Simulation summary

Formula; Symmetry; System; Theory; Remark; Result
HfRhIn5; P4/mmm, no. 123; at 0.5 GPa; DFT-r2SCAN; -; mean density of states in a window of roughly ±0.2 eV centred on EF 0.375 states/eV per atom
Ba2FeIr4Ge3; P-4m2, no. 115; -; DFT-r2SCAN; -; "mean density of states in a window of roughly ±0.2 eV centred on EF 0.460 states/eV per atom; spin polarization P close to the Fermi level -20.77 %; max. atomic spin moment ms 3.304 μ_B"
MnIr2Sn4; R-3m, no. 166; -; DFT (LDA); not the ground state; "mean density of states in a window of roughly ±0.2 eV centred on EF 0.791 states/eV per atom; spin polarization P close to the Fermi level -35.20 %; max. atomic spin moment ms 2.975 μ_B"
TaVMo; Imma; +2.4% shear strain between [010] and [001]; DFT-PBEsol; -; "mean density of states in a window of roughly ±0.2 eV centred on EF 0.472 states/eV per atom; elastic strain energy 2.271 meV/atom; shear stress component 1.946 GPa"